Task: estimate the LDA result for HfP4Ta6 (P-6m2, #187).
Answer: N(E) within ~0.4 eV of EF 0.676 states/eV per atom

Task: estimate the HSE result for F2MoOTl (P4/mmm, #123) (chemically ordered, P4/mmm) (remark: doubtful: the k-mesh, or the interpolation on it, may be too coarse).
Answer: N(E) within ~0.4 eV of EF 0.166 states/eV per atom, degree of spin polarisation around EF -0.21 % and maximum local spin moment 0.643 μ_B

Q: What does HSE give for AlIrRhZn (P4_2/mmc, #131) (remark: doubtful)?
A: The N(E) within ~0.4 eV of EF is 0.229 states/eV per atom.

Q: What does HISS give for Bi3La4Te (P2/c, #13) (+0.5% equibiaxial strain in (100))?
A: The N(E) within ~0.4 eV of EF is 0.265 states/eV per atom, the strain energy per atom is 0.468 meV per atom and the mean in-plane stress (negative in compression) is 0.418 GPa.